Pt₃ZnB (platinum zinc boride) in No. 189; r2SCAN; ρ: 15.81 g/cm³; formation energy with respect to competing phases: 84 meV per atom; atomization energy per atom: 5.28 eV/atom; DOS at EF: 0.29 per eV per atom
Cd₂Al₂S₅ (cadmium aluminum sulfide) in No. 160; r2SCAN+rVV10; mean atomic volume: 21.1 Å^3/atom
Sb₂POF₁₃ in No. 14; r2SCAN+rVV10; heat of formation: -2.53 eV/atom
Na₄US₅ (sodium uranium sulfide) in No. 87; r2SCAN; contribution of {001} to the surface area of the equilibrium crystal shape (ECS): 29 %